{"compound": "InAl4P3As2", "space_group": "Imm2", "method": "SevenNet-l3i5 (machine-learned potential)", "Voigt–Reuss–Hill shear modulus [GPa]": 34.98, "polycrystalline Young's modulus (Hill) [GPa]": 90.15, "ν_H": 0.289, "empirical-model Hv [GPa]": 5.282, "longitudinal wave velocity of the polycrystalline aggregate [km/s]": 5.912, "shear sound speed (polycrystalline) [km/s]": 3.223}
{"compound": "BaSrAgGe", "space_group": "R3m", "method": "PET-MAD-S 1.6 (machine-learned potential)", "Voigt–Reuss–Hill shear modulus [GPa]": 9.21, "polycrystalline Young's modulus (Hill) [GPa]": 23.45, "stiffness matrix element C11 [GPa]": 62.20, "stiffness matrix element C12 [GPa]": 11.79, "stiffness matrix element C13 [GPa]": 4.41, "stiffness matrix element C33 [GPa]": 18.00}
{"compound": "CuTlSe₂", "space_group": "No. 115", "method": "PET-OMAD-S (machine-learned potential)", "Voigt–Reuss–Hill shear modulus [GPa]": 19.35, "polycrystalline Young's modulus (Hill) [GPa]": 52.04, "stiffness matrix element C11 [GPa]": 87.94, "stiffness matrix element C12 [GPa]": 32.05, "stiffness matrix element C13 [GPa]": 48.90, "stiffness matrix element C33 [GPa]": 67.65}
{"compound": "Ti₃MoSi₂Ge₂", "space_group": "No. 25", "method": "PET-OMAD-S (machine-learned potential)", "Voigt–Reuss–Hill shear modulus [GPa]": 58.87, "polycrystalline Young's modulus (Hill) [GPa]": 155.3, "ν_H": 0.319, "longitudinal wave velocity of the polycrystalline aggregate [km/s]": 6.027, "shear sound speed (polycrystalline) [km/s]": 3.104, "Debye temperature derived from elastic moduli [K]": 419.8}